Within r2SCAN meta-GGA, EuGd2BeO5 (space group P2_1/c, No. 14) is found to have a quadrupole coupling size (Be) of 0.261 MHz and a highest NQR line (Be) of 0.147 MHz. Within r2SCAN+U, HgCoV2O7 (space group C2, No. 5) is found to have a nearest neighbours (V–O) of 1.66 Å, a nearest neighbours (Co–O) of 2.07 Å and a nearest neighbours (Hg–O) of 2.23 Å.